First-principles data

Ba2CaZn3O3S3 (space group R3), -4.5% biaxial strain in the (0001) plane
functional: MACE-MPA-0 (machine-learned potential)
strain energy: 30.20 meV/atom
avg. in-plane stress (+ = tension): -5.476 GPa